Calculated properties

crystal	symmetry	case	theory	remark	result
Mo$_{3}$Au$_{5}$	Cmmm, No. 65	same cell size and shape as Cr$_{3}$Au$_{5}$	PBEsol	-	degree of spin polarisation around E$_{F}$ -8.19 %; largest atomic spin magnetic moment 0.502 μB
Hf2MoS6	R-3	at 2 GPa	rev-vdW-DF2	-	degree of spin polarisation around E$_{F}$ 28.62 %; largest atomic spin magnetic moment 0.916 μB
Co4In3Ge	P4/mmm	at 10 GPa	PBEsol	-	degree of spin polarisation around E$_{F}$ 0.49 %
Pd$_{3}$Co$_{2}$In$_{2}$	C2/m, No. 12	+3% (100) biaxial strain, out-of-plane dimension fixed	PBEsol	-	degree of spin polarisation around E$_{F}$ -54.44 %; largest atomic spin magnetic moment 1.665 μB; ΔE vs. the undeformed cell 24.84 meV/atom; average of the two in-plane principal stresses (tension taken as positive) 8.274 GPa
Fr$_{2}$CuCl$_{5}$	P4/mmm, No. 123	-	r2SCAN	-	degree of spin polarisation around E$_{F}$ 61.56 %; largest atomic spin magnetic moment 0.535 μB
MnCo3Ga2	P-3m1	+1.2% uniaxial strain along [1-100]	PBEsol	doubtful	degree of spin polarisation around E$_{F}$ 38.70 %
Pt$_{4}$NiCd	P4/mmm, No. 123	-	PBEsol	doubtful	degree of spin polarisation around E$_{F}$ -21.22 %; magnetocrystalline anisotropy energy (MAE, easy axis positive) -0.020 meV/atom; magnetocrystalline anisotropy energy per unit volume (positive values favor an easy axis) -0.219 MJ/m³
Co2Ga2Se5	P-3m1	-	v2-sregTM	-	degree of spin polarisation around E$_{F}$ 98.48 %; largest atomic spin magnetic moment 1.138 μB
HfTiVS$_{6}$	P312, No. 149	-	r2SCAN+D3(BJ)	-	degree of spin polarisation around E$_{F}$ 92.30 %; largest atomic spin magnetic moment 1.188 μB
La$_{2}$CrCu$_{3}$P$_{4}$	P$\bar{4}$m2, No. 115	-	r2SCAN	-	degree of spin polarisation around E$_{F}$ 8.04 %; largest atomic spin magnetic moment 3.827 μB
Mg$_{2}$LaNi$_{9}$	R$\bar{3}$m, No. 166	-	TASK	doubtful	degree of spin polarisation around E$_{F}$ -46.13 %; largest atomic spin magnetic moment 0.393 μB
HgIrF$_{6}$	R$\bar{3}$, No. 148	-	LDA	doubtful: the smearing may have much effect on the result	degree of spin polarisation around E$_{F}$ -82.92 %; largest atomic spin magnetic moment 0.559 μB
Ce2AgAuSi2	P3m1	-4.5% uniaxial strain along [1-100], other dimensions held	PBEsol	-	degree of spin polarisation around E$_{F}$ 63.24 %; largest atomic spin magnetic moment 0.657 μB; uniaxial stress (+ tensile, − compressive) -9.667 GPa
YMn2Ga2	P4/nmm	-	PBEsol	-	degree of spin polarisation around E$_{F}$ -26.39 %; largest atomic spin magnetic moment 3.052 μB
GdSn	Pm-3m	on the lattice of LaSn	HSE06	-	degree of spin polarisation around E$_{F}$ 51.21 %; largest atomic spin magnetic moment 7.326 μB
PuIn$_{2}$	Fd$\bar{3}$m, No. 227	-	LDA	-	degree of spin polarisation around E$_{F}$ 83.21 %; G$_{Hill}$ 26.68 GPa; polycrystalline Young's modulus (Hill) 71.23 GPa; elastic stiffness constant C$_{11}$ 119.2 GPa; elastic stiffness constant C$_{12}$ 48.46 GPa; elastic stiffness constant C$_{44}$ 22.06 GPa
Ce2Se2BrCl	P-4m2	+2% uniaxial strain along [001]	OFR2	-	degree of spin polarisation around E$_{F}$ 99.82 %; largest atomic spin magnetic moment 0.936 μB; ΔE vs. the undeformed cell 3.037 meV/atom; uniaxial stress (+ tensile, − compressive) 2.220 GPa
cubic SrVO$_{3}$	Pm$\bar{3}$m, No. 221	shear strain of +2.25% between the [110] and [001] directions	revTPSS	doubtful: the k-mesh, or the interpolation on it, may be too coarse	degree of spin polarisation around E$_{F}$ 20.11 %; largest atomic spin magnetic moment 0.352 μB
TiCuAgF$_{8}$	P3m1, No. 156	at 12 GPa	PBEsol	-	degree of spin polarisation around E$_{F}$ -10.16 %
V$_{2}$Sn$_{3}$S$_{6}$Se$_{4}$	P3m1, No. 156	+3% [11$\bar{2}$0] uniaxial strain	SCAN+rVV10	-	degree of spin polarisation around E$_{F}$ 59.32 %; largest atomic spin magnetic moment 1.394 μB
infinite-layer CaFeO$_{2}$	P4/mmm, No. 123	at 4 GPa	HSE06	-	degree of spin polarisation around E$_{F}$ 17.84 %; largest atomic spin magnetic moment 3.642 μB
Co$_{3}$Si$_{2}$	P4/mmm, No. 123	same cell size and shape as Co$_{3}$Al$_{2}$	r2SCAN	doubtful	degree of spin polarisation around E$_{F}$ -28.84 %
Ce$_{2}$O$_{3}$	P$\bar{3}$m1, No. 164	-	PBEsol	-	degree of spin polarisation around E$_{F}$ 93.31 %; largest atomic spin magnetic moment 0.888 μB
FeCo$_{2}$Ga$_{3}$	P4/mmm, No. 123	-	r2SCAN	-	degree of spin polarisation around E$_{F}$ -8.64 %; largest atomic spin magnetic moment 1.944 μB
Rb2VBr5	I4mm	-1.6% uniaxial strain along [001]	mBEEF	-	degree of spin polarisation around E$_{F}$ 100 %; largest atomic spin magnetic moment 2.065 μB
CdCoF$_{5}$	Immm, No. 71	shear strain of +3.6% between the [010] and [001] directions	PBEsol	doubtful: two programs disagree under PBEsol	degree of spin polarisation around E$_{F}$ -86.45 %
MnRu$_{5}$Si$_{4}$	P4/mmm, No. 123	-	HSE06	not the ground state; doubtful	degree of spin polarisation around E$_{F}$ 26.94 %
Mn$_{2}$Ir$_{3}$Ge	P$\bar{3}$m1, No. 164	at 6 GPa	r2SCAN	doubtful: two programs disagree under PBEsol	degree of spin polarisation around E$_{F}$ 99.84 %
NdAs2O4Cl	P4/mmm	-	PBEsol	-	degree of spin polarisation around E$_{F}$ 96.26 %; largest atomic spin magnetic moment 2.711 μB
Cs$_{3}$RbIr$_{2}$Cl$_{2}$Br$_{10}$	Pmm2, No. 25	at 4 GPa	r2SCAN	doubtful: the average over energy may be far from the value at the Fermi level itself, and can even change the other way	degree of spin polarisation around E$_{F}$ -46.43 %
CoBiO	R$\bar{3}$m, No. 166	-	r2SCAN	doubtful	degree of spin polarisation around E$_{F}$ -44.41 %
Co$_{2}$O$_{3}$	Cmcm, No. 63	-	r2SCAN	not the ground state	degree of spin polarisation around E$_{F}$ -22.63 %; largest atomic spin magnetic moment 2.825 μB